DFT results

ordered CdS0.5Se0.5 in P63mc, (10-10) facet, 7.3 Å thick film by GGA-PBEsol => surface formation energy 0.40 J/m²
Al1 Ga1 In1 P3 in P3m1, (11-20) facet, 4.0 Å thick film by GGA-PBE (remark: doubtful: it includes the strain energy of another functional's geometry) => surface formation energy 0.56 J/m²
O4 V1 W1 in Cmmm, (100) facet, 10.0 Å thick film by GGA-PBE => surface formation energy 1.05 J/m²
As2 Ca1 Co1 Ni1 in I-4m2, (100) facet, 4.0 Å thick film by WC (remark: doubtful: it includes the strain energy of another functional's geometry) => surface formation energy 1.16 J/m²
wurtzite AlSb in P63mc, (10-10) facet, 11.4 Å thick film by GGA-PBE => surface formation energy 0.47 J/m²
Au1 Pt1 Sn8 in C222, (100) facet, 6.4 Å thick film by GGA-PBEsol (remark: doubtful: the cells may differ in a second way, such as a distortion that only some of them made, so their differences needn't come from the stated change) => surface formation energy 0.56 J/m²
tetragonal SiS2 in I-42d, (110) facet, 6.0 Å thick film by SevenNet-l3i5 (machine-learned potential) => surface formation energy 0.50 J/m²
delafossite PdCoO2 in R-3m, (11-20) facet, 7.2 Å thick film by GGA-PBE => surface formation energy 1.47 J/m²
CuInO2 in P3m1, (11-20) surface, 6.9 Å film by PET-OMat-S (machine-learned potential) => surface formation energy 0.50 J/m²
TiO2(B) in C2/m, (110) facet, 10.7 Å thick film by GGA-PBEsol => surface formation energy 0.69 J/m² [measured: TiO2 (rutile, P42/mnm): mean surface energy 2.2 J/m² (surface enthalpy)]
Ba1 Cu1 O3 Sr1 in Pmmn, (100) facet, 3.7 Å thick film by SevenNet-l3i5 (machine-learned potential) => surface formation energy 0.62 J/m²
ordered Sn0.5Ge0.5O2 in P-421m, (001) facet, 18.3 Å thick film by rigid-ion Morse (force field) => surface formation energy 2.83 J/m²